First-principles data

DFT-PBEsol predicts that tantalum impurity at the CSL Σ3 (111)[1-10] symmetric tilt boundary in face-centred cubic iridium (areal solute density 1/0.77 nm⁻²) (remark: only its sign in r2SCAN was checked against measurements) has a Rice-Wang change in work of separation per solute atom, solute at its most stable site on either fracture surface (negative if embrittling) of -0.28 eV. DFT-HSE06 predicts that a Si vacancy with added 4 H near the interface of HfO2/SiO2 on Si0.75Ge0.25(001) strained to Si (3.1 Å into Si0.75Ge0.25 from interface 1 (top (001) face of Si0.75Ge0.25, in contact with SiO2)) (remark: one site in one model; not checked against measurements) has a binding energy (positive if bound) relative to 4 separate atoms of interstitial H 6.6 Å into the Si0.75Ge0.25 (Fermi level at the VBM of Si0.75Ge0.25) of 7.65 eV. rev-vdW-DF2 predicts that the splitting of surface-bound NH2 into adsorbed NH and one hydrogen adatom on the silicon-terminated (112) face of tetragonal WSi2 precovered with 7.2 nitrogen atoms per square nanometer (slab area 1.24 × 10⁻¹⁴ cm² per cell) (remark: not checked against measurements; the surface itself rearranges) has a reaction energy E_rxn, non-interacting separate adsorbates of -0.03 eV. DFT-r2SCAN gives an In atom (neighbours O at 2.08, 2.08 and 2.20 Å; nearest metal Zn at 3.04 Å; 4.01 Å from the defect) with the most spin in its sphere at an O vacancy holding one H (charge 0; as H on metal; the missing O was bonded to 2 Ga and 1 Zn; nearest metals Zn at 1.8 Å, Ga at 2.0 Å, Ga at 2.8 Å, Ga at 3.7 Å and Ga at 4.0 Å) in amorphous InGaZnO4 of low density (5.24 g/cm³) (remark: not checked against measurements; a learned potential made the glass; this method's Ga and In couplings were 30 to 70% too small in two measured radicals; the isotropic part lacks core polarization; this form is never the stable one in HSE06) an a_iso(¹¹⁵In) of 6471 MHz, a principal hyperfine parameter Aii of ¹¹⁵In (smallest in magnitude) of 6381 MHz, a middle eigenvalue of the In-115 hyperfine matrix (ordered by magnitude) of 6383 MHz and an A_max(¹¹⁵In) (hyperfine principal value of largest magnitude) of 6650 MHz.